DFT results

When 4-atom Al cluster on clean Si(100), p(2×2) asymmetric-dimer reconstruction (lowest-energy structure found, unreacted with the surface) is calculated with DFT-PBEsol (remark: the same calculation in r2SCAN+rVV10 missed its lab check), the binding energy per atom against isolated adatoms (positive if bound) is 0.48 eV, the energy to detach one atom as an isolated adatom is 0.53 eV, the energy per atom relative to the bulk metal is -0.03 eV and the energy to split into adsorbed clusters of 2 and 2 atoms is 0.29 eV.